Crystal & Symmetry & Case & Functional & Remark & Result \\
\hline
monoclinic ZrO2 & P21/c & La on Zr's site, net spin 2 μB at charge +1 and 1 μB at charge 0 & HISS & the same atoms are lower as another defect; the host also self-traps holes; from an extrapolated curve; such barriers missed their lab check, and real ones can be far lower & height of the crossing point above the initial-state minimum in the configuration coordinate diagram, hole capture at q = 0 0.05 eV; E$_b$ (Marcus), hole capture, q = 0 0.06 eV \\
ordered Hf$_{0.5}$Zr$_{0.5}$O$_2$ & Pc & substitutional Ta impurity at the Hf site (Ta$_\text{Hf}$), total magnetization (μB): 2 for q = -1, 1 for q = -2 & HISS & one charge is never the lowest (negative U); the carrier changes its orbital on the way; from an extrapolated curve; such barriers missed their lab check, and real ones can be far lower & classical electron trapping barrier from configuration-coordinate potential energy curves, defect charge -1 before capture 0.53 eV; Marcus barrier for electron capture in charge state -1 0.33 eV \\
2H-WS2 & P63/mmc & Ti on W's site, net spin 0 μB at charge 0 and 1 μB at charge -1 & r2SCAN meta-GGA & such barriers missed their lab check, and real ones can be far lower & height of the crossing point above the initial-state minimum in the configuration coordinate diagram, hole capture at q = -1 0.41 eV; E$_b$ (Marcus), hole capture, q = -1 0.34 eV \\
B1 MgO & - & substitutional Hf impurity at the Mg site (Hf$_\text{Mg}$), total magnetization (μB): 0 for q = +2, 1 for q = +1 & DD-r²SCAN & the carrier changes its orbital on the way; from an extrapolated curve; such barriers missed their lab check, and real ones can be far lower & classical electron trapping barrier from configuration-coordinate potential energy curves, defect charge +2 before capture 0.07 eV \\
wurtzite AlN & P63mc & B on Al's site next to a vacancy of N, net spin 1 μB at charge -2 and 0 μB at charge -3, in a metastable form at charge -2 & HSE06 hybrid DFT & it has rearranged away from the named sites; one charge is never the lowest (negative U); the same atoms are lower as another defect; such barriers missed their lab check, and real ones can be far lower & classical electron trapping barrier from configuration-coordinate potential energy curves, defect charge -2 before capture 0.02 eV; Marcus barrier for electron capture in charge state -2 0.02 eV \\
4H-SiC & P6$_3$mc & pair made of a substitutional B impurity at the C site and a missing C atom (B$_\text{C}$–v$_\text{C}$), on two quasi-cubic C lattice sites, total spin moment 1 μB in the 0 charge state and 0 μB in the -1 charge state & DD-r²SCAN & a lower electronic state was found; such barriers missed their lab check, and real ones can be far lower & classical electron trapping barrier from configuration-coordinate potential energy curves, defect charge 0 before capture 0.15 eV; Marcus barrier for electron capture in charge state 0 0.11 eV; E$_b$ (Marcus), hole capture, q = -1 0.79 eV \\
monoclinic HfO2 & P21/c & Ba on Hf's site next to F on O's site, on the O site with 3 Hf neighbours at a mean 2.08 Å, net spin 1 μB at charge +2 and 0 μB at charge +1 & HISS & the host also self-traps holes; such barriers missed their lab check, and real ones can be far lower & height of the crossing point above the initial-state minimum in the configuration coordinate diagram, hole capture at q = +1 0.03 eV; E$_b$ (Marcus), hole capture, q = +1 0.04 eV \\
bixbyite In2O3 & Ia-3 & vacancy of In next to interstitial F, on the In site with 6 O neighbours at a mean 2.19 Å, net spin 2 μB at charge 0 and 1 μB at charge -1 & HSE06 hybrid DFT & the same atoms are lower as another defect; one charge is never the lowest (negative U); the host also self-traps holes; from an extrapolated curve; such barriers missed their lab check, and real ones can be far lower & height of the crossing point above the initial-state minimum in the configuration coordinate diagram, hole capture at q = -1 0.14 eV; E$_b$ (Marcus), hole capture, q = -1 0.05 eV \\
α-GaN & - & pair made of a substitutional Li impurity at the Ga site and a substitutional Zn impurity at the Ga site (Li$_\text{Ga}$–Zn$_\text{Ga}$), total magnetization (μB): 1 for q = -2, 0 for q = -3 & HSE06 hybrid DFT & the pair isn't bound at some charges; from an extrapolated curve; such barriers missed their lab check, and real ones can be far lower & height of the crossing point above the initial-state minimum in the configuration coordinate diagram, hole capture at q = -3 1.16 eV \\
zinc-blende GaSb & F$\bar{4}$3m & missing Sb atom (v$_\text{Sb}$), total magnetization (μB): 0 for q = +1, 1 for q = 0 & r2SCAN meta-GGA & one charge is never the lowest (negative U); the carrier changes its orbital on the way; one vibration describes it poorly; such barriers missed their lab check, and real ones can be far lower & classical electron trapping barrier from configuration-coordinate potential energy curves, defect charge +1 before capture 0.03 eV; Marcus barrier for electron capture in charge state +1 0.01 eV; height of the crossing point above the initial-state minimum in the configuration coordinate diagram, hole capture at q = 0 0.01 eV; E$_b$ (Marcus), hole capture, q = 0 0.01 eV \\
rutile SnO$_2$ & - & substitutional In impurity at the Sn site (In$_\text{Sn}$), total magnetization (μB): 1 for q = 0, 0 for q = -1 & HSE06 hybrid DFT & such barriers missed their lab check, and real ones can be far lower & classical electron trapping barrier from configuration-coordinate potential energy curves, defect charge 0 before capture 0.21 eV \\
α-Al$_2$O$_3$ & - & pair made of a substitutional Si impurity at the Al site and an interstitial H atom (Si$_\text{Al}$–H$_\text{i}$), total magnetic moment 1 μB for q = -1 and 0 μB for q = -2, metastable configuration at q = -1 & HISS & it has rearranged away from the named sites; such barriers missed their lab check, and real ones can be far lower & classical electron trapping barrier from configuration-coordinate potential energy curves, defect charge -1 before capture 0.00 eV; Marcus barrier for electron capture in charge state -1 0.00 eV \\
InGaZnO4 & P2/m & Al on Ga's site next to a vacancy of Ga, with its cations ordered, net spin 1 μB at charge 0 and 0 μB at charge -1 & r2SCAN meta-GGA & the spin is unsure; one charge is never the lowest (negative U); the carrier changes its orbital on the way; from an extrapolated curve; such barriers missed their lab check, and real ones can be far lower & height of the crossing point above the initial-state minimum in the configuration coordinate diagram, hole capture at q = -1 0.00 eV \\
diamond cubic Si & - & pair made of an interstitial N atom and an interstitial O atom (N$_\text{i}$–O$_\text{i}$), total magnetization (μB): 1 for q = 0, 0 for q = -1 & r2SCAN meta-GGA & one charge is never the lowest (negative U); such barriers missed their lab check, and real ones can be far lower & classical electron trapping barrier from configuration-coordinate potential energy curves, defect charge 0 before capture 0.04 eV; Marcus barrier for electron capture in charge state 0 0.04 eV; E$_b$ (Marcus), hole capture, q = -1 0.57 eV \\
zincite (ZnO) & - & pair made of a substitutional Ga impurity at the Zn site and a missing O atom (Ga$_\text{Zn}$–v$_\text{O}$), total magnetic moment 0 μB for q = +3 and 1 μB for q = +2, metastable configuration at q = +2 & r2SCAN meta-GGA & one charge is never the lowest (negative U); the pair isn't bound at some charges; such barriers missed their lab check, and real ones can be far lower & height of the crossing point above the initial-state minimum in the configuration coordinate diagram, hole capture at q = +2 0.01 eV \\
cubic Y2O3 & Ia-3 & Zr on Y's site, on the Y site with 6 O neighbours at a mean 2.28 Å, net spin 1 μB at charge 0 and 0 μB at charge -1, in a metastable form at charge 0 & HSE06 hybrid DFT & such barriers missed their lab check, and real ones can be far lower & classical electron trapping barrier from configuration-coordinate potential energy curves, defect charge 0 before capture 0.11 eV; Marcus barrier for electron capture in charge state 0 0.10 eV \\
alpha-quartz SiO$_2$ & - & pair made of a substitutional C impurity at the O site and an interstitial Cu atom (C$_\text{O}$–Cu$_\text{i}$), total magnetic moment 1 μB for q = 0 and 0 μB for q = -1, metastable configuration at q = -1 & DD-r²SCAN & such barriers missed their lab check, and real ones can be far lower & classical electron trapping barrier from configuration-coordinate potential energy curves, defect charge 0 before capture 1.16 eV; Marcus barrier for electron capture in charge state 0 0.98 eV \\
beta-Si$_3$N$_4$ & - & pair made of a missing Si atom and an interstitial H atom (v$_\text{Si}$–H$_\text{i}$), total magnetic moment 0 μB for q = -1 and 1 μB for q = -2, metastable configuration at q = -2 & HISS & a lower electronic state was found; one charge is never the lowest (negative U); one vibration describes it poorly; such barriers missed their lab check, and real ones can be far lower & height of the crossing point above the initial-state minimum in the configuration coordinate diagram, hole capture at q = -2 0.00 eV; E$_b$ (Marcus), hole capture, q = -2 0.00 eV \\
diamond-cubic Ge & Fd-3m & B on Ge's site next to S on Ge's site, net spin 0 μB at charge +1 and 1 μB at charge 0 & HISS & such barriers missed their lab check, and real ones can be far lower & height of the crossing point above the initial-state minimum in the configuration coordinate diagram, hole capture at q = 0 0.06 eV; E$_b$ (Marcus), hole capture, q = 0 0.06 eV \\